Simulation summary

TaNi₂Al₅(100) (space group I4/mmm, tetragonal), 9.8 Å film | r²SCAN | work function 4.5 eV